Calculated properties

1. copper indium oxide CuIn₂O₄ in Fd3̄m, #227: r2SCAN meta-GGA DOS within ~0.4 eV of E_F 0.441 states/eV per atom, spin polarisation of the electronic states near the Fermi level -96.78 %, maximum local spin moment 0.637 μ_B
2. Ni₂GeSi(001) surface in P2₁/m, #11, film 17.3 angstroms in thickness: DFT-LDA E_vac − E_F 4.70 eV
3. Pt₂Se₃Te in P3m1, #156, 2D form, 1 monolayer: DFT-LDA cleavage energy 0.61 J/m^2
4. lead calcium fluoride PbCa₂F₆ in P3̄m1, #164, (101̄0)-oriented surface, film 13.7 angstroms in thickness: PBE0@PBE calculated smallest valence-to-conduction band gap at the same k-point 6.949 eV